First-principles data

[r2SCAN+rVV10] parallel bilayer of CdI2-type ZnBr2 on ZrSe2 in AbC CaB stacking, registry given bottom first, anions in caps, strained to a shared lattice constant a (remark: not checked against measurements): stacking energy relative to AbC AbC = 66.74 meV per unit cell, vertical distance between the nearest atomic planes of adjacent layers = 3.799 Å, Δφ (electrostatic potential in vacuum, above minus below) = 105.4 mV
[r2SCAN+rVV10] a bilayer of SnSSe (S-Sn-Se from the bottom) on SnS2 with its upper layer shifted 5/6 of the cell's long diagonal from AbC CaB stacking, sites lettered from the bottom, anions in capitals, strained to a common lattice, AbC AbC is at 1/3 (remark: not checked against measurements): stacking energy relative to AbC AbC = 53.18 meV per unit cell, vertical distance between the nearest atomic planes of adjacent layers = 3.497 Å, Δφ (electrostatic potential in vacuum, above minus below) = 300.7 mV
[r2SCAN+rVV10] a bilayer of HfSSe (Se-Hf-S from the bottom) on ZrS2 in AbC BcA stacking, sites lettered from the bottom, anions in capitals, strained to a common lattice (remark: not checked against measurements): stacking energy relative to AbC AbC = 22.17 meV per unit cell, vertical distance between the nearest atomic planes of adjacent layers = 3.203 Å, Δφ (electrostatic potential in vacuum, above minus below) = 84.2 mV, interlayer shear phonon frequency with the layers treated as rigid = 11.6 cm^-1, wavenumber of the rigid-layer breathing mode = 32.8 cm^-1, interlayer charge transfer (electrons moved from the lower to the upper layer) = -1.08 ×10¹² cm⁻²
[HSE06-D3(BJ) on r2SCAN+rVV10 geometries] AbC/BcA-stacked HfSSe over SnS2 (S, Hf and Se planes from the bottom up), registry given bottom first, anions in caps, strained to a shared lattice constant a (remark: not checked against measurements; sensitive to the layer spacing, which this method didn't relax): stacking energy relative to AbC AbC = 19.57 meV per unit cell
[r2SCAN+rVV10] AbC/BcA-stacked ZrSSe over SnSe2 (Se, Zr and S planes from the bottom up), registry given bottom first, anions in caps, strained to a shared lattice constant a (remark: not checked against measurements): stacking energy relative to AbC AbC = 14.31 meV per unit cell, vertical distance between the nearest atomic planes of adjacent layers = 3.197 Å, Δφ (electrostatic potential in vacuum, above minus below) = 127.9 mV, interlayer shear phonon frequency with the layers treated as rigid = 13.0 cm^-1, wavenumber of the rigid-layer breathing mode = 29.9 cm^-1, interlayer charge transfer (electrons moved from the lower to the upper layer) = -1.21 ×10¹² cm⁻²